Compound & Space group & System & Method & Remark & Electron effective mass [mₑ] \\
\hline
Ba2TiSnO6 & Pmm2 & under 12 GPa & revPBE & - & 1.05 \\
YGaN2 & R-3m & - & GGA-PBEsol & - & 0.41 \\
Ba2HfZrO6 & P4/mmm & under 1.5 GPa & GGA-PBEsol & - & 0.48 \\
Ge2As2Te5 & P-3m1 & under 0.5 GPa & r²SCAN & doubtful: the gap is so narrow that the bands may be inverted & 0.08 \\
GaAl3N4 & P-43m & +3.6% [001]/[110] shear strain & GGA-PBEsol & - & 0.43 \\
Pb3HfZr2O9 & Cmmm & - & GGA-PBEsol & doubtful & 0.29 \\
alpha-TiNBr & - & - & WC & doubtful & 0.27 \\
B2NP & P-6m2 & under 4 GPa & GLLB-SC & - & 0.09 \\
MgCdCl4 & P2/m & - & PBE+D3(BJ) & - & 0.42 \\
MoW3S8 & Imm2 & -3% (010) biaxial strain, out-of-plane dimension fixed & PBE+D3(BJ) & doubtful & 0.43 \\
MgMnSeTe & Pmm2 & - & GGA-PBEsol & - & 0.84 \\
YScAl2N4 & Cm & - & r²SCAN & - & 0.40 \\
GeHfO4 & P-6m2 & - & r²SCAN & - & 0.68 \\
Li4GeCO6 & C2 & at 16 GPa & GGA-PBEsol & - & 1.49 \\
Sn2S3O12 & R-3 & - & LDA & - & 2.06 \\
cotunnite (PbCl2) & Pnma & +2.25% equibiaxial strain in (010) & SCAN & doubtful & 0.93 \\